Computed values

## wolfram in Im-3m, in tension along [110], other stresses relaxed
r²SCAN results
length of the most stretched W–W bond at 12.5% tensile strain: 2.956 Å
length of the most stretched W–W bond at 15% tensile strain: 2.999 Å
length of the most stretched W–W bond at 17.5% tensile strain: 3.044 Å
length of the most stretched W–W bond at 20% tensile strain: 3.089 Å